{"compound": "Y₂MgPdO₆", "space_group": "P2₁/c", "method": "r2SCAN", "electronic part of the relative permittivity (εel)": 5.22, "phonon contribution to the static permittivity": 10.7, "optical index n": 2.29, "Δn": 0.048, "normal-incidence reflectivity from ε∞": 0.153, "clamped-ion polarisability [Å³ per formula unit]": 15.9}
{"compound": "CuAu₃Te₂", "space_group": "R-3m", "method": "HSE06", "electronic part of the relative permittivity (εel)": 9.79, "optical index n": 3.13, "Δn": 0.077, "normal-incidence reflectivity from ε∞": 0.266, "clamped-ion polarisability [Å³ per formula unit]": 28.6}
{"compound": "magnesium hexafluoroarsenate", "space_group": "P-1", "method": "HSE06", "electronic part of the relative permittivity (εel)": 2.02, "optical index n": 1.42, "Δn": 0.002, "normal-incidence reflectivity from ε∞": 0.030, "clamped-ion polarisability [Å³ per formula unit]": 10.6}
{"compound": "NiCrO(PO₄)", "space_group": "C2/c", "method": "r²SCAN+U and HSE06", "electronic part of the relative permittivity (εel)": 3.66, "phonon contribution to the static permittivity": 3.99, "optical index n": 1.91, "Δn": 0.081, "normal-incidence reflectivity from ε∞": 0.098, "clamped-ion polarisability [Å³ per formula unit]": 9.59}
{"compound": "Ba₂GaSbO₆", "space_group": "Fm-3m", "method": "HSE06", "electronic part of the relative permittivity (εel)": 4.25, "optical index n": 2.06, "Δn": 0.000, "normal-incidence reflectivity from ε∞": 0.120, "clamped-ion polarisability [Å³ per formula unit]": 16.2}
{"compound": "Sr2SnBiP", "space_group": "P21/m", "method": "r²SCAN and r²SCAN+rVV10", "electronic part of the relative permittivity (εel)": 11.0, "phonon contribution to the static permittivity": 4.93, "optical index n": 3.31, "Δn": 0.882, "normal-incidence reflectivity from ε∞": 0.288, "clamped-ion polarisability [Å³ per formula unit]": 31.1}
{"compound": "Zn₄SeS₃", "space_group": "R3m", "method": "r2SCAN", "electronic part of the relative permittivity (εel)": 5.67, "phonon contribution to the static permittivity": 3.14, "optical index n": 2.38, "Δn": 0.005, "normal-incidence reflectivity from ε∞": 0.167, "clamped-ion polarisability [Å³ per formula unit]": 23.6}
{"compound": "GdGaO3", "space_group": "Pnma", "method": "PBEsol", "electronic part of the relative permittivity (εel)": 4.94, "phonon contribution to the static permittivity": 16.8, "optical index n": 2.22, "Δn": 0.032, "normal-incidence reflectivity from ε∞": 0.144, "clamped-ion polarisability [Å³ per formula unit]": 7.56}
{"compound": "CoAlW₂O₈", "space_group": "P-1", "method": "r²SCAN+U and HSE06", "electronic part of the relative permittivity (εel)": 5.30, "phonon contribution to the static permittivity": 12.8, "optical index n": 2.30, "Δn": 0.139, "normal-incidence reflectivity from ε∞": 0.156, "clamped-ion polarisability [Å³ per formula unit]": 17.7}
{"compound": "MnV2O6", "space_group": "C2/c", "method": "HSE06", "electronic part of the relative permittivity (εel)": 4.11, "optical index n": 2.03, "Δn": 0.045, "normal-incidence reflectivity from ε∞": 0.115, "clamped-ion polarisability [Å³ per formula unit]": 15.4}
{"compound": "K₃LiP₂O₇", "space_group": "C222₁", "method": "HSE06", "electronic part of the relative permittivity (εel)": 2.28, "optical index n": 1.51, "Δn": 0.011, "normal-incidence reflectivity from ε∞": 0.041, "clamped-ion polarisability [Å³ per formula unit]": 13.4}
{"compound": "NaDyNiWO6", "space_group": "P21", "method": "HSE06", "electronic part of the relative permittivity (εel)": 4.29, "optical index n": 2.07, "Δn": 0.060, "normal-incidence reflectivity from ε∞": 0.122, "clamped-ion polarisability [Å³ per formula unit]": 14.1}
{"compound": "Zn₂InPN₄", "space_group": "Pmn2₁", "method": "r2SCAN", "electronic part of the relative permittivity (εel)": 5.42, "phonon contribution to the static permittivity": 5.36, "optical index n": 2.33, "Δn": 0.075, "normal-incidence reflectivity from ε∞": 0.159, "clamped-ion polarisability [Å³ per formula unit]": 13.1}
{"compound": "CaZr₂IrO₈", "space_group": "Cmmm", "method": "r²SCAN and HSE06", "electronic part of the relative permittivity (εel)": 6.14, "phonon contribution to the static permittivity": 22.1, "optical index n": 2.48, "Δn": 0.295, "normal-incidence reflectivity from ε∞": 0.181, "clamped-ion polarisability [Å³ per formula unit]": 23.1}
{"compound": "Na₂ZnGeO₄", "space_group": "Pc", "method": "HSE06", "electronic part of the relative permittivity (εel)": 2.73, "optical index n": 1.65, "Δn": 0.019, "normal-incidence reflectivity from ε∞": 0.061, "clamped-ion polarisability [Å³ per formula unit]": 9.24}
{"compound": "Sr₄Zr₃O₁₀", "space_group": "I4/mmm", "method": "HSE06", "electronic part of the relative permittivity (εel)": 3.84, "optical index n": 1.96, "Δn": 0.009, "normal-incidence reflectivity from ε∞": 0.105, "clamped-ion polarisability [Å³ per formula unit]": 29.1}
{"compound": "double perovskite La₂MgZrO₆", "method": "HSE06", "electronic part of the relative permittivity (εel)": 4.14, "optical index n": 2.04, "Δn": 0.041, "normal-incidence reflectivity from ε∞": 0.116, "clamped-ion polarisability [Å³ per formula unit]": 16.2}
{"compound": "Ti₃Pd₄Sb₄", "space_group": "I-42m", "method": "r2SCAN", "electronic part of the relative permittivity (εel)": 20.2, "phonon contribution to the static permittivity": 3.80, "optical index n": 4.50, "Δn": 0.044, "normal-incidence reflectivity from ε∞": 0.405, "clamped-ion polarisability [Å³ per formula unit]": 48.0}
{"compound": "AsP₅", "space_group": "Cm", "method": "HSE06", "electronic part of the relative permittivity (εel)": 10.6, "optical index n": 3.26, "Δn": 0.683, "normal-incidence reflectivity from ε∞": 0.281, "clamped-ion polarisability [Å³ per formula unit]": 22.6}
{"compound": "SrCaSi2P4", "space_group": "I-4", "method": "r2SCAN", "electronic part of the relative permittivity (εel)": 8.59, "phonon contribution to the static permittivity": 9.50, "optical index n": 2.93, "Δn": 0.180, "normal-incidence reflectivity from ε∞": 0.241, "clamped-ion polarisability [Å³ per formula unit]": 30.6}
{"compound": "Ag3AuO2", "space_group": "R-3m", "method": "HSE06", "electronic part of the relative permittivity (εel)": 5.85, "optical index n": 2.42, "Δn": 0.097, "normal-incidence reflectivity from ε∞": 0.172, "clamped-ion polarisability [Å³ per formula unit]": 15.7}
{"compound": "SrP", "space_group": "P-62m", "method": "r²SCAN and r²SCAN+rVV10", "electronic part of the relative permittivity (εel)": 6.67, "phonon contribution to the static permittivity": 4.49, "optical index n": 2.58, "Δn": 0.486, "normal-incidence reflectivity from ε∞": 0.195, "clamped-ion polarisability [Å³ per formula unit]": 8.79}
{"compound": "BaMo₂TeO₉", "space_group": "P2₁", "expt.": "size of the birefringence = 0.97 (β, monoclinic, single crystal, at 499654 nm, size of n_z - n_y (dielectric axes), n_y larger, at 0.6 THz, terahertz time-domain spectroscopy)", "method": "HSE06", "electronic part of the relative permittivity (εel)": 4.09, "optical index n": 2.02, "Δn": 0.120, "normal-incidence reflectivity from ε∞": 0.114, "clamped-ion polarisability [Å³ per formula unit]": 22.3}
{"compound": "RhSi₃P₃", "space_group": "P2₁", "method": "HSE06", "electronic part of the relative permittivity (εel)": 13.9, "optical index n": 3.73, "Δn": 0.085, "normal-incidence reflectivity from ε∞": 0.333, "clamped-ion polarisability [Å³ per formula unit]": 22.5}
{"compound": "Li₂Nb₄O₁₁", "space_group": "C2/m", "method": "HSE06", "electronic part of the relative permittivity (εel)": 3.62, "optical index n": 1.90, "Δn": 0.222, "normal-incidence reflectivity from ε∞": 0.097, "clamped-ion polarisability [Å³ per formula unit]": 25.8}
{"compound": "Cd₅(BO₃)₃F", "space_group": "Cm", "method": "HSE06", "electronic part of the relative permittivity (εel)": 3.24, "optical index n": 1.80, "Δn": 0.064, "normal-incidence reflectivity from ε∞": 0.082, "clamped-ion polarisability [Å³ per formula unit]": 22.0}
{"compound": "Be₂Sn₂AsP₃", "space_group": "C2", "method": "HSE06", "electronic part of the relative permittivity (εel)": 9.78, "optical index n": 3.13, "Δn": 0.094, "normal-incidence reflectivity from ε∞": 0.266, "clamped-ion polarisability [Å³ per formula unit]": 29.1}
{"compound": "BaFe₃(PO₄)₃", "space_group": "Imma", "method": "HSE06", "electronic part of the relative permittivity (εel)": 3.20, "optical index n": 1.79, "Δn": 0.058, "normal-incidence reflectivity from ε∞": 0.080, "clamped-ion polarisability [Å³ per formula unit]": 24.0}
{"compound": "Ruddlesden–Popper Li₂SrNb₂O₇", "space_group": "I4/mmm", "method": "HSE06", "electronic part of the relative permittivity (εel)": 4.40, "optical index n": 2.10, "Δn": 0.090, "normal-incidence reflectivity from ε∞": 0.126, "clamped-ion polarisability [Å³ per formula unit]": 17.9}
{"compound": "scandium iodide", "space_group": "R-3", "method": "HSE06", "electronic part of the relative permittivity (εel)": 4.62, "optical index n": 2.15, "Δn": 0.164, "normal-incidence reflectivity from ε∞": 0.133, "clamped-ion polarisability [Å³ per formula unit]": 19.8}
{"compound": "orthorhombic perovskite terbium cobaltite", "method": "HSE06", "electronic part of the relative permittivity (εel)": 5.68, "optical index n": 2.38, "Δn": 0.047, "normal-incidence reflectivity from ε∞": 0.167, "clamped-ion polarisability [Å³ per formula unit]": 7.49}
{"compound": "chalcopyrite Ga₂AsP", "method": "r2SCAN", "electronic part of the relative permittivity (εel)": 10.3, "phonon contribution to the static permittivity": 2.01, "optical index n": 3.21, "Δn": 0.003, "normal-incidence reflectivity from ε∞": 0.276, "clamped-ion polarisability [Å³ per formula unit]": 15.5}